Simulation summary

## KIF (#139)
r²SCAN shifted to the HSE06 gap + spin-orbit coupling results
refractive index at 589 nm (E ⊥ c): 1.68
index of refraction for c-polarized light (589 nm): 2.45

## LiAgPdF6 (#163)
r²SCAN shifted to the HSE06 gap results
refractive index at 589 nm (E ⊥ c): 3.10
index of refraction for c-polarized light (589 nm): 3.56

## CsNdS4 (#125)
r²SCAN+rVV10 shifted to the HSE06 gap results
refractive index at 589 nm (E ⊥ c): 2.53
index of refraction for c-polarized light (589 nm): 2.22

## K2NaLiSe2 (Ibam)
r²SCAN+rVV10 shifted to the HSE06 gap results
refractive index along the a axis at 589 nm: 2.03
real part of the refractive index for E ∥ b at 589 nm: 2.05
index of refraction for c-polarized light (589 nm): 2.02

## NaLiCO3 (P-6)
r²SCAN shifted to the HSE06 gap results
refractive index at 589 nm (E ⊥ c): 1.58
index of refraction for c-polarized light (589 nm): 1.42

## RbKBeH4 (#63)
r²SCAN shifted to the HSE06 gap results
refractive index along the a axis at 589 nm: 1.62
real part of the refractive index for E ∥ b at 589 nm: 1.62
index of refraction for c-polarized light (589 nm): 1.63

## NaZnInF4 (P21/m)
r²SCAN shifted to the HSE06 gap results
index of refraction at 589 nm along a principal axis tilted 18° from a: 1.71
real part of the refractive index for E ∥ b at 589 nm: 1.71
refractive index at 589 nm at 13° to the c axis: 1.76

## Mn(H2SO4)2(HSO4)2 (#14)
r²SCAN+U+rVV10 shifted to the HSE06 gap results
refractive index at 589 nm at 47° to the c axis: 1.55
real part of the refractive index for E ∥ b at 589 nm: 1.59
index of refraction at 589 nm along a principal axis tilted 32° from a: 1.61

## ZnTe (#164)
r²SCAN+rVV10 shifted to the HSE06 gap results
refractive index at 589 nm (E ⊥ c): 3.09
index of refraction for c-polarized light (589 nm): 2.91
observed: ZnTe (F-43m): refractive index 2.79 (at 1000 nm, 298 K); ZnTe (cubic, F-43m): refractive index 2.7 (at 10600 nm)

## Na2MgCrF7 weberite
r²SCAN+U shifted to the HSE06 gap results
refractive index along the a axis at 589 nm: 1.43
real part of the refractive index for E ∥ b at 589 nm: 1.42
index of refraction for c-polarized light (589 nm): 1.42

## TiVO4 (#14)
r²SCAN+U shifted to the HSE06 gap results
index of refraction at 589 nm along a principal axis tilted 11° from a: 2.70
real part of the refractive index for E ∥ b at 589 nm: 2.73
refractive index at 589 nm at 12° to the c axis: 2.73

## RbTaOBr2Cl2 (#5)
r²SCAN+rVV10 shifted to the HSE06 gap results
real part of the refractive index for E ∥ b at 589 nm: 1.97
refractive index at 589 nm at 39° to the c axis: 2.00
index of refraction at 589 nm along a principal axis tilted 24° from a: 2.17